First-principles data

reaction MoHCp(CO)3* + O* → MoH(CO)3* + cyclo[CH(O)CHCHCHCH]* on Mo(110) by r2SCAN+rVV10//rev-vdW-DF2 (remark: this method puts whole depositions too far uphill) → energy of reaction with all species adsorbed separately 1.37 eV
Si(100)-(2×1), with one H on each dimer atom, SiHCl3 adsorbed, 1.18 nm² cell, gas at 10 Pa by transition-state theory on rev-vdW-DF2//r2SCAN+rVV10 (remark: not checked against measurements) → lg θeq for molecular adsorption at 250 °C, with no reactions considered -9.7
wurtzite-structure GaN containing 8.33 at.% zinc and 8.33 at.% zirconium relative to total cations, stress-free, one quasi-random Ga40Zn4Zr4N48 cell, single domain by DFT-LDA (remark: not checked against measurements) → e33 1.27 C/m², e31 -0.55 C/m², e15 -0.32 C/m², effective piezoelectric stress coefficient e31,f of a clamped film -0.97 C/m²
1T-HfS2, Nb at the Hf position (NbHf) by r2SCAN+rVV10 with HSE06 band edges (remark: such peaks were too low in GaN; this method missed its lab check on levels) → free-to-bound emission peak (radiative hole capture, initial q = 0) 0.78 eV
boron-doped AlN, hexagonal BN-like polymorph with planarity enforced, 6.25% cation-site doping, stress-free, one quasi-random Al45B3N48 cell by r2SCAN meta-GGA (remark: not checked against measurements) → relative energy with respect to the wurtzite phase 272.6 meV per formula unit
SiH4 adsorbate on NH2/NH-terminated β-Si3N4(10-10) (4.5 NH2 nm⁻², 4.5 NH nm⁻²), coverage 0.76 per nm², intact by r2SCAN+rVV10 (remark: not checked against measurements) → Ead (negative values indicate attraction to the surface) -0.29 eV
alpha-quartz SiO2, Sn–Li complex (Sn_{Si}–Li_{i}), charge +1, atom: O with 1 Si at 1.63 Å, 1 Li at 1.96 Å and 1 Sn at 1.96 Å, 2.0 Å from the defect by PBEsol ΔSCF on r2SCAN geometries (remark: such values missed their lab check) → ΔBE(O 1s) vs. defect-free bulk 0.74 eV
t-Hf0.5Zr0.5O2 (100) slab in vacuum (P42/nmc, 8 cation layers), indexed on a 3.6 × 3.6 × 5.2 Å cell, Hf and Zr in alternate planes, at -3% biaxial strain, bare by one-shot HSE06 on r2SCAN+rVV10 orbitals and geometries (remark: not checked against measurements) → energy of the equally strained parent crystal relative to the unstrained bulk monoclinic (P21/c) phase 146.7 meV per cation
Na_i in amorphous Ta50Si20N30, relaxed from the largest voids, mean over sites by PBEsol on r2SCAN geometries (remark: not checked against measurements; a learned potential made the glass) → formation energy with μ_Na = E(bulk Na) 1.42 eV
monoclinic HfO2 (P21/c), Si on Hf's site next to interstitial O, charge +1, spin 1/2, about C1 symmetry, nucleus: Si with 6 O at 1.72 to 1.88 Å, part of the defect, 1.83 Å from the atom with the most spin by HSE06 hybrid DFT (remark: the isotropic part lacks core polarization) → isotropic HFCC of ²⁹Si 16.7 MHz, A_dip(²⁹Si) (A∥ = A_iso + 2A_dip) -0.45 MHz
gaseous SiI4⁻, doublet, anion of: silicon tetraiodide by ωB97X-D3(BJ) → center-to-ligand d_min(Si–I) 2.491 Å, maximum centre-to-ligand Si–I distance 2.636 Å, smallest iodine–silicon–iodine angle 102 °, max. bond angle I-Si-I 142 °
amorphous 10:1:1 indium-gallium-zinc oxide, H atom (neighbours In at 1.76 Å (which has 4 O), In at 2.13 Å (5 O); nearest O at 2.84 and 2.86 Å) at interstitial H (charge -1; as H on metal; nearest metals In at 1.8 Å, In at 2.1 Å, Ga at 2.9 Å, In at 3.6 Å and In at 3.7 Å) by r2SCAN meta-GGA (remark: such values missed their lab check, which had only other elements; a learned potential made the glass; usually not the lowest form at this charge) → C_Q(²H) 0.056 MHz, quadrupolar asymmetry 0.35
CoSi(100) slab with one Sb atom substituted at the Co site 4.3 Å below its Co/Si-terminated surface by rev-vdW-DF2 (remark: this method missed its lab check on pure metals; the clean slab may be magnetic; metastable, as a structure with a displaced host atom lies over 1 eV lower) → formation energy of substitutional Sb on the Co site relative to SbH3(g) − 3/2 H2(g) and ferromagnetic Co(s) 4.02 eV
the gas-phase dissociative electron attachment e⁻ + MgCl(OEt) → Mg(OEt) + Cl⁻ by PBE0-D3(BJ)//ωB97X-D3(BJ) (remark: not checked against measurements) → thermodynamic energy threshold E_thr at 0 K 1.13 eV
HF2⁻-mediated Ge–Sn bond scission in the GeSn model cluster Ge(OH)3-SnH3 in water, 3 further explicit waters, etchant at 1 mol/L, associative path by LC-ωPBE-D3(BJ)/SMD//B3LYP-D4 (remark: this method missed its lab check) → Gibbs free energy of intermediate 3 (bond cleaved, new group on the central atom) relative to the separated reactants at 25 °C 109.2 kJ mol⁻¹, Gibbs free energy of the fourth transition state (2 H transfers) relative to the separated reactants at 25 °C 110.1 kJ mol⁻¹, relative free energy of the product complex (PC) at 25 °C, with the sum of the isolated reactants set to zero 6.0 kJ mol⁻¹
InGaZnO4 (amorphous, low density, 5.53 g/cm³), O atom (bonded to 2 In and 1 Ga; 3.01 Å from the defect) at an O vacancy holding one H (charge -1; as H on metal; the missing O was bonded to 2 In, 1 Ga and 1 Zn; nearest metals Zn at 1.6 Å, In at 2.0 Å, In at 2.7 Å, Ga at 3.3 Å and Zn at 3.4 Å) by HSE06 on r2SCAN geometries (remark: such values missed their lab check; a learned potential made the glass; metals trap two of the electrons, and in HSE06 such forms are almost never as stable as charge +1; includes a lasting rearrangement of the glass) → ¹⁷O NMR quadrupolar coupling parameter C_Q 4.27 MHz